{"formula": "cubic BaCl2", "sg": "Fm-3m", "xc": "DFT-LDA", "Poisson's ratio (Hill average)": 0.337, "longitudinal speed of sound in a polycrystal [km/s]": 3.896, "transverse speed of sound in a polycrystal [km/s]": 1.934, "elastic Debye temperature [K]": 207.7}
{"formula": "Ag1 Cu2 Sb1", "sg": "P6̄m2", "case": "on the lattice of InCu2Sb", "xc": "GGA-PBE", "calculated band gap [eV]": 0.00}
{"formula": "C1 N2 Nb1 Ti2", "sg": "I4mm", "xc": "SevenNet-l3i5 (machine-learned potential)", "formation energy [eV per atom]": -1.26}
{"formula": "Na2BrCl", "sg": "P4/mmm", "xc": "GGA-PBE", "longitudinal speed of sound in a polycrystal [km/s]": 3.791, "transverse speed of sound in a polycrystal [km/s]": 2.178, "elastic Debye temperature [K]": 244.7}